{"compound": "orthorhombic HfTi2Nb3N6", "space_group": "#25", "method": "PET-OMAD-S (machine-learned potential)", "E_f [eV per atom]": -1.6}
{"compound": "hexagonal ordered Sn1.5Si1.5N4", "space_group": "#174", "system": "neutral vacant N site (next to 1 Si), 28-atom cell", "method": "PBEsol", "remark": "doubtful", "net magnetic moment of the simulation cell (spin only) [μ_B]": 0.323, "maximum local spin moment [μ_B]": 0.020}
{"compound": "hexagonal-diamond germanium", "system": "(0001) surface, 16.5 Å film, hydrogen-capped", "method": "PBEsol", "work function [eV]": 4.2}
{"compound": "LiAgIn2S4", "space_group": "C2", "method": "HSE06@PBE", "calculated E_gap [eV]": 2.3}
{"compound": "hexagonal close-packed magnesium", "system": "Ag substitutional, 6.25% Ag", "method": "r2SCAN", "mean density of states in a window of roughly ±0.4 eV centred on EF [states/eV per atom]": 0.350}
{"compound": "Mg2Cd2HgTe5", "space_group": "C2", "method": "r2SCAN+D3(BJ)-ATM", "calculated E_gap [eV]": 1.6}
{"compound": "V2O5 (vanadium pentoxide)", "system": "slab cut parallel to the (010) plane, about 12 Å thick, with S for the outermost O", "method": "PBEsol", "mean NN distance [Å]": 1.742, "vertical distance between the top and bottom atoms [Å]": 11.53, "shortest interatomic distance between a substituted site and the remainder of the film [Å]": 2.220}
{"compound": "Ta2AsP", "space_group": "Imm2", "method": "PBEsol", "remark": "doubtful: it includes the strain energy of another functional's geometry", "E_f [eV per atom]": -0.8}
{"compound": "rhombohedral CaMgS2", "space_group": "#166", "system": "(11-20) surface, 7.7 Å film", "method": "vdW-DF-cx", "ionization energy [eV]": 4.9}
{"compound": "GaS (gallium(II) sulfide)", "system": "2D slab", "method": "HSE06", "calculated widest band gap in the vicinity of the Fermi level [eV]": 3.329, "calculated E_LUMO − E_HOMO [eV]": 3.329}
{"compound": "monoclinic ordered W0.375Mo0.625N", "space_group": "#8", "method": "PBE", "a [Å]": 9.967, "cell parameter along the b axis [Å]": 5.733, "unit cell dimension c [Å]": 5.700}
{"compound": "wurtzite indium nitride", "space_group": "#186", "system": "(11-20) surface, 3.5 Å film", "method": "PET-MAD-S 1.6+D3(BJ) (machine-learned potential)", "surface energy γ [J/m2]": 1.4}